[PBEsol on HSE06 geometries] 4H-carborundum, Cd atom occupying a Si lattice site (CdSi), 4H polytype, charge -1, spin 1/2, on the hexagonal site of Si, about C1 symmetry, nucleus: Si with 4 C at 1.85 to 1.89 Å, 1.85 Å from the atom with the most spin (remark: the isotropic part lacks core polarization): A_iso(²⁹Si) = 16.6 MHz, anisotropic HF interaction constant b for ²⁹Si (defined by A∥ = a + 2b) = -1.25 MHz